Calculated properties

r2SCAN meta-GGA predicts that rhombohedral Au4Zn2AlSn [R-3m] has an Au 5d partial density of states at the Fermi level per eV per Au atom of 0.079, a Zn 3d partial density of states at the Fermi level per eV per Zn atom of 0.007, an Al 3p partial density of states at the Fermi level per eV per Al atom of 0.33, a Sn 5s partial density of states at the Fermi level per eV per Sn atom of 0.058 and a Sn 5p partial density of states at the Fermi level per eV per Sn atom of 0.52.

r2SCAN meta-GGA predicts that orthorhombic Ba3In9Sn2 [Immm] has a Ba 5d partial density of states at the Fermi level per eV per Ba atom of 0.42, an In 5s partial density of states at the Fermi level per eV per In atom of 0.079, an In 5p partial density of states at the Fermi level per eV per In atom of 0.31, a Sn 5s partial density of states at the Fermi level per eV per Sn atom of 0.073 and a Sn 5p partial density of states at the Fermi level per eV per Sn atom of 0.37.

r2SCAN+U gives Mo2O4(PO4) [P212121] a Mo 4d partial density of states at the Fermi level per eV per Mo atom of 0.23, a P 3p partial density of states at the Fermi level per eV per P atom of 0.004 and an O 2p partial density of states at the Fermi level per eV per O atom of 0.033.

r2SCAN+rVV10 predicts that rhombohedral Zr3SbS8 [R-3m] has a Zr 4d partial density of states at the Fermi level per eV per Zr atom of 0.18, a Sb 5s partial density of states at the Fermi level per eV per Sb atom of 0.37, a Sb 5p partial density of states at the Fermi level per eV per Sb atom of 0.027 and a S 3p partial density of states at the Fermi level per eV per S atom of 0.10.